Simulation summary

[HSE06] rutile TiO₂, vacant O site (Va_O), charge 0, spin 1, about C1 symmetry, nucleus: O with 3 Ti at 1.87 to 2.03 Å, 2.03 Å from the atom with the most spin, the lower in isotropic coupling's size of 2 such: ¹⁷O principal hyperfine coupling constant (smallest in magnitude) = 0.29 MHz, ¹⁷O HFC principal value Aii (second largest in magnitude) = 3.76 MHz, ¹⁷O HFC principal value Aii (greatest in magnitude) = 4.49 MHz, core correction A1c to the ¹⁷O Fermi-contact hyperfine coupling = -0.51 MHz
[transition-state theory on rev-vdW-DF2//r2SCAN+rVV10 (no better than guessing on published processes)] bare W(110) versus amorphous Si₃N₄ with surface densities of 4.3 nm⁻² NH₂ and 4.3 nm⁻² NH, initial uptake of Mo(C6H6)2 after the inhibitor acetic acid (100 Pa; a full layer wherever it stays), precursor gas at 10 Pa (remark: this method missed its lab check on sticking probabilities; first steps on ideal surfaces, not a film's selectivity; one patch of a glass that a learned potential made; the slab has a lower form; this approach missed its lab check on selectivity; uptake on Si3N4 is rough; uptake on W(110) is rough): log10(R_W(110)/R_Si₃N₄) for uptake at 250 °C = -10.6, log10(R_W(110)/R_Si₃N₄) for uptake at 350 °C = -9.4
[r2SCAN+rVV10] hydroxylated α-cristobalite SiO₂(101) with 4.9 single silanols per nm², etch step (*O)2(*S)SiF + HF(g) → (*O)(*S)SiF2 + *OH (HF breaking the Si-O back bond; S in place of one of the site's O neighbours), cell area 1.63 nm² (remark: this method missed its lab check on barriers): Ea from the adsorbed state = 1.62 eV, energy of the transition state relative to the isolated reactants = 0.89 eV, reverse activation energy = 0.86 eV
[HISS] monoclinic HfO₂ (P2₁/c), substitutional Pd impurity at the Hf site (Pd_Hf), total magnetic moment 1 μB for q = -3 and 0 μB for q = -4 (remark: it has rearranged away from the named sites; a lower electronic state was found; one vibration describes it poorly; such values missed their lab check): Huang-Rhys parameter for charge state -3, from the relaxed geometry of charge state -4 = 92, effective phonon energy at charge -3, -3/-4 configuration coordinate = 21 meV, Huang-Rhys parameter for charge state -4, from the relaxed geometry of charge state -3 = 82, effective phonon energy at charge -4, -3/-4 configuration coordinate = 23 meV
[LDA] monoclinic (P21/c) Hf0.5Zr0.5O2 with C on 3.12% of the cation sites, stress-free, one quasi-random Zr16Hf15CO64 cell (remark: not checked against measurements): shortest edge length of the pseudo-cubic unit cell = 5.087 Å, intermediate pseudocubic lattice parameter = 5.141 Å, largest pseudocubic lattice parameter = 5.248 Å
[scalar-relativistic PBE0] single gas-phase pair of neutral Na and Cu atoms, ΔE = E_pair − ΣE_atom, lowest electronic state identified (remark: not checked against measurements): pair potential V(r) at r = 0.15 Å = 10722.2 eV, pair potential V(r) at r = 0.2 Å = 6120.1 eV, pair potential V(r) at r = 0.25 Å = 3893.1 eV, pair potential V(r) at r = 0.3 Å = 2576.3 eV, pair potential V(r) at r = 0.35 Å = 1729.4 eV, pair potential V(r) at r = 0.4 Å = 1196.6 eV
[a collision-limit estimate on r2SCAN-D4//PBE0-D3(BJ)] gas-phase reaction Cu(acac)(CNMe) → Cu(acac) + CNMe, CNMe: methyl isocyanide, acac: acetylacetonato (remark: not checked against measurements): maximum possible log10 k∞ at 200 °C, k∞ in s⁻¹ = -5.8, maximum possible log10 k∞ at 300 °C, k∞ in s⁻¹ = -1.7, maximum possible log10 k∞ at 400 °C, k∞ in s⁻¹ = 1.2
[HSE06] GeAsSe (Pnna), interstitial N atom (Nᵢ): nearest-neighbour distance dNN of N (neighbour: As), charge +1 = 1.86 Å, nearest-neighbour distance dNN of N (neighbour: As), charge 0 = 1.84 Å, nearest-neighbour distance dNN of N (neighbour: Ge), charge -1 = 1.87 Å
[r2SCAN+rVV10] Hf-doped wurtzite Al₀.₆₇Sc₀.₃₃N with Hf on 12.5% of cation sites and charge-compensating vacancies on 4.17% of cation sites, fully relaxed, single Al₂₄Sc₁₆Hf₆N₄₈ SQS, single domain: clamped-ion elastic constant C33 = 349 GPa
[ωB97M-V//PBE0-D3(BJ)] gaseous Fe(dmap)2, dmap: 1-dimethylamino-2-propoxo (remark: a ground state's spin is unsure): ΔET–Q (E_triplet − E_quintet) = 13.4 kJ mol⁻¹, energy of the broken-symmetry singlet relative to the quintet = 65.4 kJ/mol
[PBEsol (partly with r2SCAN force constants) + T-matrix and Boltzmann transport] Ge-I, substitutional Al dopant (Al_Ge), net charge -1 per defect, number density 1 x 10^20/cm^3, scattering by free charge carriers excluded (remark: the same calculation in r2SCAN missed its lab check on dopants that give free carriers; the host's gap nearly or wholly closes in this functional): average inverse relaxation time for phonon-defect scattering at 0.5 THz (force-constant change ΔK only) = 0.010 ns⁻¹, average inverse relaxation time for phonon-defect scattering at 1 THz (force-constant change ΔK only) = 0.20 ns⁻¹, average inverse relaxation time for phonon-defect scattering at 1.5 THz (force-constant change ΔK only) = 2.3 ns⁻¹, average inverse relaxation time for phonon-defect scattering at 2 THz (force-constant change ΔK only) = 23 ns⁻¹, average inverse relaxation time for phonon-defect scattering at 3 THz (force-constant change ΔK only) = 17 ns⁻¹, average inverse relaxation time for phonon-defect scattering at 4 THz (force-constant change ΔK only) = 0.83 ns⁻¹
[HISS] O-vacancy defect near the interface of an amorphous SiO₂ film on amorphous InGaZnO₄ (model #2), a-InGaZnO₄ side, 2.1 Å from interface 2, local coordination 1 Ga + 2 In + 1 Zn (remark: one site in one model; not converged with the cell's size; a charge may be bound only by the small cell; a lower structure may be missing; the same calculation in HSE06 missed its lab check): U_eff (q = +1) = -2.02 eV
[r2SCAN + harmonic transition-state theory] Si dangling bond back-bonded to three O atoms near the interface of SiO₂ on Si₀.₇₅Ge₀.₂₅(001) strained to Si, 3.6 Å into the amorphous SiO2 from interface 2, total charge 0, reaction: Si-H + H′2 → Si-H′ + HH′ (remark: one path at one site in one model; only H's modes are counted; no tunnelling; the same calculation in HSE06 missed its lab check): forward H/D kinetic isotope effect at 125 °C = 2.0, forward H/D kinetic isotope effect at 400 °C = 2.0, kH/kD for the reverse reaction at 125 °C = 1.7, kH/kD for the reverse reaction at 400 °C = 1.9
[rev-vdW-DF2] Br in place of one Si atom 4.6 Å below the Si-terminated NiSi2(111) surface (remark: this method missed its lab check on pure metals): energy to replace one silicon atom with bromine, referred to gaseous HBr less half a molecule of H₂ and to solid silicon = 3.10 eV
[optB88-vdW//rev-vdW-DF2] cyclic adsorbate cyclo[C(CHCH₂)CCCHCH] on a Ru(101̄5) slab (remark: the same calculation in rev-vdW-DF2 missed its lab check): formation energy relative to CH₄(g) and H₂(g) = 5.89 eV
[LDA] polar orthorhombic (Pca2_1) HfO₂, Al on 3.12% of cation sites, Gd on 3.12% of cation sites, compensating O vacancies on 1.56% of O sites, unstressed, one Hf₃₀AlGdO₆₃ SQS, uniform polarization inversion, SA-type oxygen displacement across the cation planes, Pbcm structure on the path (remark: not checked against measurements): activation barrier for ferroelectric switching = 141.5 meV per formula unit, energy difference between the reversed and initial states at fixed dopant positions = -1.0 meV per formula unit, switched charge density along c divided by two (Ps) = 69.4 μC cm⁻²
[r²SCAN] a-InGaO (In:Ga = 3:1), O atom (bonded to 4 Ga; 3.27 Å from the defect) at an O vacancy (charge +2; the missing O was bonded to 3 In and 1 Ga; nearest metals In at 2.2 Å, Ga at 2.3 Å, In at 2.3 Å, In at 2.8 Å and Ga at 3.1 Å) (remark: not checked against measurements; a learned potential made the glass; without the cell's charged background, about 0.2 eV higher per unit of positive charge; with the core hole its sign may differ): O 1s binding energy shift in the initial-state approximation, relative to the O mean in the pristine film = 0.96 eV, initial-state O 1s core-level shift (CLS) from the same atom's binding energy in the pristine structure = 0.30 eV
[PBEsol ΔSCF on r2SCAN+rVV10 geometries] fluorinated wurtzite ZnO(10-10), with 11.9 F per nm², O atom (in CHO2; bonded to C, and to Zn of the surface) of reacted HCOOH (split into CHO2 (on Zn) and H (on O)), at a coverage of 0.75/nm² (remark: its lab check passed, but had no case like this; the surface is metastable, as it has a lower form; other products may be lower): O 1s binding energy (referenced to the vacuum level of the adsorbate-free surface, calibrated to one measured line) = 538.70 eV, ΔEB(O 1s) relative to the substrate line = 1.50 eV
[r²SCAN] β-Ga₂O₃ (C2/m) with 4.17% Ti occupancy of the Ga sublattice (N_Ti = 1.6×10²¹ cm⁻³), r2SCAN cell dimensions of the dopant-free crystal, periodic neutral dopants on 6-coordinate sites with O ligands, local point group m, spin-orbit effects excluded (remark: not checked against measurements; dopant states pin the Fermi level, so the carrier count is an estimate): CB group velocity divided by that of the pristine host, corrected for supercell folding and taken at the level one electron per impurity atom would reach = 0.85, spectral weight of the unfolded conduction band at the level corresponding to one electron per dopant = 75 %, projection of the conduction band onto Ti atoms at the Fermi energy for one electron per dopant atom = 17 %, pre-doping CB weight on the replaced atom at EF for 1 e⁻ per dopant = 2.0 %
[RPBE//rev-vdW-DF2] molecularly adsorbed 1,3-cyclopentadiene on W(110) (remark: the same calculation in rev-vdW-DF2 missed its lab check): E_ads (negative if bound) = -1.24 eV, formation energy relative to CH₄(g) and H₂(g) = 5.26 eV
[r²SCAN] Ta (Im3̄m), Cr on Ta's site at the top of the slip by 1/2[1-11] on (110): Bader charge of Cr at the site nearest the fault plane = -0.14 e, nearest-neighbour distance of Cr at the site closest to the fault plane = 2.747 Å, Bader charge of Cr far from the fault = -0.07 e, nearest-neighbor distance of Cr far from the fault = 2.833 Å, relaxation volume far from the fault = -4.1 Å3
[scalar-relativistic ωB97M-V] an isolated pair of neutral Ca and Se atoms, lowest electronic state found, spin-unrestricted (remark: unlike r2SCAN's): 2M_S at R = 1.2 Å = 0.00
[rev-vdW-DF2] NH(ads) on CoSi₂(111) with Si termination and a precoverage of 16.1 Si/nm², A = 1.12 nm²: net Bader charge of the adsorbate = -1.50 e, change in surface work function after adsorption = -0.27 eV, highest adsorbate normal-mode frequency (harmonic approximation) = 3437 cm-1
[RPBE//rev-vdW-DF2] CH₃C(C)O* + O* → CH₂C(C)O* + OH* step on the (321) surface of Mo: Ea relative to separately adsorbed reactants = 1.42 eV
[r2SCAN-D4//ωB97X-D3(BJ)] ZrCl₄(NH₃) → ZrCl₃(NH₃) + Cl (gas phase) (remark: not checked against measurements): bond dissociation energy at 0 K = 4.82 eV
[r²SCAN] wurtzite GaN, substitutional P impurity at the N site complexed with an interstitial H atom (P_N–Hᵢ), charge +1, Cs symmetry, atom: the defect's H, with 1 N and 1 Ga as neighbours (remark: the structure may be metastable in r2SCAN): N–H–Ga bond angle = 137 degrees
[ωB97M-V//ωB97X-D3(BJ)] the gas-phase dissociation BCl2⁺ → BCl + Cl⁺ (remark: not checked against measurements): energy of dissociation at 0 K = 9.16 eV
[HSE06 on r2SCAN geometries] amorphous indium gallium zinc oxide with an atomic ratio of In:Ga:Zn = 2:1:1, In atom (bonded to 6 O at 2.14 to 2.28 Å), defect-free, melt-quenched sample 2 (remark: such values missed their lab check, which had only other elements; a learned potential made the glass): ¹¹⁵In C_Q = 130 MHz
[DD-PBE0 on r2SCAN geometries] added Sn atom in a-SiO₂, charge state 0, averaged over the lowest-energy site in each cell (remark: not checked against measurements; a learned potential made the glass): solution energy with a gas-phase Sn atom as reference = -0.25 eV
[r2SCAN+rVV10//rev-vdW-DF2] surface reaction C2(ad) → 2 C(ad) on the NbSi₂(101̄2) slab terminated by Si atoms (remark: not checked against measurements): ΔE_rxn (species adsorbed separately) = 0.39 eV
[r²SCAN] amorphous indium gallium zinc oxide with an atomic ratio of In:Ga:Zn = 5:1:3, O atom (bonded to 3 In and 1 Zn; 3.20 Å from the defect) at an O vacancy (charge +2; the missing O was bonded to 2 In and 1 Zn; nearest metals Zn at 2.2 Å, In at 2.3 Å, In at 2.7 Å, Zn at 3.2 Å and In at 3.3 Å) (remark: not checked against measurements; a learned potential made the glass; without the cell's charged background, about 0.2 eV higher per unit of positive charge; with the core hole its sign may differ): O 1s binding energy shift in the initial-state approximation, relative to the O mean in the pristine film = 0.96 eV, initial-state O 1s core-level shift (CLS) from the same atom's binding energy in the pristine structure = -0.09 eV
[RPBE on r2SCAN+rVV10 geometries] one Cs atom on free-standing monolayer 1H-MoSe2 with one Se vacancy in the upper face (remark: not checked against measurements): penetration barrier from above, relative to the landing site = 9.64 eV, Ea for penetration of the sheet from below, from the landing site = 9.29 eV